First-principles data

Y₂Si₂O₇ (amorphous), reaction Si-O + NH3 → Si-NH2 + H-O of one molecule with one Si-O bond, a single typical 1.67 Å bond between the attacked Si (bound to 4 O) and the leaving O (bound to 2 Si, bond angle 123°) by transition-state theory on r2SCAN+rVV10 (remark: not checked against measurements; a learned potential made the glass; other bonds change too; may be several orders of magnitude too high; the search is unsure in glasses with a metal; rough, as the saddle's unstable mode wasn't resolved; no tunnelling or back reaction) => log10 of the reaction rate per bond in s⁻¹ at 25 °C, in equilibrium with the gas at 1 bar -42.1